Calculated properties

With hybrid DFT (HSE06), we obtain for a N–vacancy defect pair (N_O–V_O) in wurtzite ZnO (P6₃mc) (charge 0, spin 1/2, about Cs symmetry, nucleus: Zn with 3 O at 1.94 to 1.95 Å, with the most spin, mean of 2 alike) (remark: this charge is never the stable one) a ⁶⁷Zn quadrupolar coupling constant C_Q of 38.3 MHz, an asymmetry parameter η of 0.07, a Voronoi spin population of the atom of 0.186 electrons, a l = 0 projected spin population in the atom's PAW sphere of 0.025 electrons, a p-projected spin magnetization within the atom's PAW sphere of 0.031 electrons and a N_d↑ − N_d↓ in the atom's PAW sphere of 0.005 electrons.